Simulation summary

CoNiF4 (Cmmm), Fe substituting for Co, 1 in 4
functional: DFT (PBE)
lattice parameter a: 6.676 Å
b: 6.710 Å
length of lattice vector c: 3.158 Å
average of the 6 shortest interatomic distances from the doping site: 2.043 Å
lattice volume change on a per-atom basis: 0.610 %

Sn3GeO8 (Pmmm)
functional: DFT (PBE)
lattice parameter a: 3.169 Å
b: 6.689 Å
length of lattice vector c: 6.756 Å

LuN (Fm$\bar{3}$m)
functional: DFT (PBE)
lattice parameter a: 4.733 Å
D$_{calc}$: 11.84 g/cm3
average nearest-neighbour interatomic distance: 2.367 Å
minimum atomic pair distance r$_{min}$: 2.367 Å
experiment: a = 4.76 Å, density 11.6 g/cm³ (cubic, 298 K)

Mg$_{2}$GeSiO$_{6}$ (R3), substitutional Ga on the Mg site (site 2 of 2), 1 in 8
functional: DFT (PBEsol)
lattice parameter a: 4.878 Å
length of lattice vector c: 13.79 Å
average of the 6 shortest interatomic distances from the doping site: 2.202 Å
lattice volume change on a per-atom basis: 1.904 %

zinc-blende SnGe
functional: DFT (r2SCAN)
lattice parameter a: 6.127 Å

MgZnO2 (P-4m2), Ag substituting for Mg, 1 in 8
functional: DFT (PBEsol)
lattice parameter a: 3.290 Å
length of lattice vector c: 4.441 Å
average of the 4 shortest interatomic distances from the doping site: 2.185 Å
lattice volume change on a per-atom basis: 1.492 %

SnGeSeTe (R3m), substitutional Br on the Se site, 14.3% Br
functional: DFT (PBE)
lattice parameter a: 4.260 Å
length of lattice vector c: 21.89 Å
average of the 6 shortest interatomic distances from the doping site: 3.167 Å
lattice volume change on a per-atom basis: 1.208 %

InGaN2 (Pmc21)
functional: DFT (PBEsol)
lattice parameter a: 3.335 Å
b: 5.836 Å
length of lattice vector c: 5.444 Å
D$_{calc}$: 6.662 g/cm3
average nearest-neighbour interatomic distance: 1.997 Å
minimum atomic pair distance r$_{min}$: 1.942 Å

ZnSiN$_{2}$ (R3m), substitutional O on the N site (next to 3 Si and 1 Zn), 1 in 14
functional: DFT (PBEsol)
lattice parameter a: 3.086 Å
length of lattice vector c: 15.44 Å
average of the 4 shortest interatomic distances from the doping site: 2.025 Å
lattice volume change on a per-atom basis: 1.746 %

Hf3S4Se2 (P-3m1), As substituting for Se, 1 in 8
functional: PBE+D3(BJ)
lattice parameter a: 3.627 Å
length of lattice vector c: 17.63 Å
average of the 3 shortest interatomic distances from the doping site: 2.714 Å
lattice volume change on a per-atom basis: -0.606 %

Ti2CN (R-3m)
functional: DFT-LDA
lattice parameter a: 2.981 Å
length of lattice vector c: 14.65 Å

TlCl (Cmcm), substitutional Pb on the Tl site, under -0.5% of biaxial strain in the (100) plane, 12.5% Pb
functional: DFT (PBEsol)
lattice parameter a: 4.192 Å
b: 11.82 Å
length of lattice vector c: 4.640 Å
average of the 9 shortest interatomic distances from the doping site: 3.200 Å
lattice volume change on a per-atom basis: -0.505 %

GaAlNAs (R3m)
functional: DFT (PBEsol)
lattice parameter a: 3.570 Å
length of lattice vector c: 17.95 Å
D$_{calc}$: 4.668 g/cm3
average nearest-neighbour interatomic distance: 2.060 Å
minimum atomic pair distance r$_{min}$: 1.878 Å

Pt$_{2}$S$_{3}$Te (P3m1), substitutional As on the S site (site 2 of 3), 1 in 12
functional: PBE+D3(BJ)
lattice parameter a: 3.704 Å
length of lattice vector c: 9.459 Å
average of the 3 shortest interatomic distances from the doping site: 2.539 Å
lattice volume change on a per-atom basis: 0.644 %

2H-CuGaO$_{2}$ (P6$_{3}$/mmc)
functional: DFT (PBEsol)
lattice parameter a: 2.971 Å
length of lattice vector c: 11.41 Å

BaCd2CSe (P3m1), I substituting for Se, under -1% of biaxial strain in the (0001) plane (on the ordered crystal's own axes), 1 in 6
functional: DFT (PBE)
lattice parameter a: 4.233 Å
length of lattice vector c: 7.986 Å
average of the 3 shortest interatomic distances from the doping site: 3.248 Å
lattice volume change on a per-atom basis: 2.487 %